CdTe2 (space group Pa-3), temperature: 600, carriers: holes, doping: 19
functional: AMSET, without screening, in r²SCAN with spin-orbit coupling
mobility of holes at 600 K by AMSET: 33 cm²/(V s)
Seebeck coefficient with 10¹⁹ holes per cm³ at 600 K by AMSET: 404 μV/K
peak power factor with holes at 600 K by AMSET: 25.2 μW/(cm K²)

Ti3Mg2N5 (space group R-3m, #166)
functional: r²SCAN, from the Fermi surface
mean plasma frequency: 2.92 eV

SnIn2MgP4 (space group I-42m, #121)
functional: DD-r²SCANH with spin-orbit coupling
calculated band gap: 1.99 eV

Na2ThBr6 (space group Pnnm)
functional: HSE06, with r²SCAN's spin-orbit correction
calculated band gap in the photodiode: 5.25 eV

(221) Zn2LiCsTe3 surface (space group P42/mmc, #131)
functional: r²SCAN+rVV10
surface energy: 0.32 J/m2

Cu2ZnGeTe4 (space group Pc)
functional: r²SCAN+rVV10
density: 6.02 g/cm³
energy above competing phases: 19 meV/atom
cohesive energy: 3.20 eV/atom
experiment: Cu2ZnGeTe4 (stannite, I-42m): density = 6.067 g/cm³ (300 K, X-ray)

TiRhBi (space group F-43m), temperature: 600, carriers: electrons, doping: 19
functional: DFT (r2SCAN)
longitudinal modulus, as AMSET was given it: 199 GPa

sillimanite (Al2SiO5)
functional: a fit to the RPA's screening (on r²SCAN's bands)
inverse range of the screening: 1.43 Å⁻¹

PbAuLa (space group P63mc, #186)
functional: DFT (r2SCAN)
energy of formation: -0.84 eV/atom

Ti5CN4 (space group I4/m, #87)
functional: DFT (r2SCAN)
volume: 9.6 Å³/atom

WO3 (space group P6), temperature: 300
functional: r²SCAN+U
lattice thermal conductivity in its best direction at 300 K by the Boltzmann equation in r2SCAN+U: 9.41 W/(m K)
mean lattice thermal conductivity with one isotope of each element at 300 K by the Boltzmann equation in r2SCAN+U: 5.09 W/(m K)
share of the heat-carrying phonons' scattering that is by four-phonon collisions at 300 K by the Boltzmann equation in r2SCAN+U: 6.6 %
free path beyond which half of the heat is carried at 300 K by the Boltzmann equation in r2SCAN+U: 21.7 nm
lattice thermal conductivity along a at 300 K by the Boltzmann equation in r2SCAN+U: 2.79 W/(m K)
lattice thermal conductivity along b at 300 K by the Boltzmann equation in r2SCAN+U: 2.79 W/(m K)

Sc2S3 (space group R-3c)
functional: r²SCAN+rVV10
calculated least direct gap: 2.05 eV
experiment: Sc2S3 (Fddd): band gap = 2.8 eV

Al2BeSiN4 (space group I-4, #82)
functional: G0W0@r²SCAN
calculated least direct gap by G0W0 with spin-orbit coupling: 5.54 eV
calculated excess of the least direct gap over the band gap by G0W0 with spin-orbit coupling: 0.00 eV

VMn2O6 (space group P42/mnm, #136)
functional: r²SCAN+U
net moment: 0.78 μB/atom

zinc tellurite (space group Pbca, #61)
functional: hybrid DFT (HSE06)
calculated least direct gap: 4.87 eV

Ta2Ti2Sr3KO12 (space group P4/mmm, #123)
functional: DFT (r2SCAN)
shear modulus: 118 GPa
Young's modulus: 294 GPa